{"compound": "monoclinic NbHfMgC", "space_group": "P2/c", "system": "(2+2) SL", "method": "r2SCAN", "mean distance from Hf to its 3 nearest neighbours [Å]": 2.256, "mean distance from Nb to its 3 nearest neighbours [Å]": 2.182}
{"compound": "orthorhombic ordered Hf0.5Ti0.5V2MoN2", "space_group": "Pmm2", "system": "(1+1) SL", "method": "r2SCAN", "mean distance from Hf to its 3 nearest neighbours [Å]": 2.103}